Crystal; Space group; System; Method; Remark; Result
monoclinic In3Se2S2(001) surface; C2/m; film thickness 19.9 Å; HSE; -; calculated energy band gap 0.00 eV
trigonal LaPtSbO6(11-20) surface; P312; film thickness 5.3 Å; GGA-PBEsol; -; ionization energy 6.19 eV
monoclinic RbAgS3(001) surface; C2/c; film thickness 3.5 Å; r2SCAN+SOC; doubtful: it includes the strain energy of another functional's geometry; specific surface energy 0.15 J m-2
monoclinic Zr3W3C5; Cm; -; GGA-PBEsol; -; density of states N(E) averaged over approximately EF ± 0.4 eV 0.366 states/eV per atom